| formula | case | functional | remark | result |
|---|---|---|---|---|
| reaction TiCpCl3* + H* → TiCpCl2* + HCl* on Si-terminated C54-TiSi2(111) | - | rev-vdW-DF2 | this method puts whole depositions too far uphill | ΔE_rxn (species adsorbed separately) 0.76 eV |
| flake-C13 adsorbed on Rh(211) | flake-C13: three fused rings of six bare carbon atoms, around one that they share | rev-vdW-DF2 | - | adsorbate net charge from Bader charge analysis -1.74 e; ΔΦ (after minus before adsorption) at one adsorbate per 1.78 nm² 0.14 eV; highest harmonic wavenumber of the adsorbate 1332 1/cm |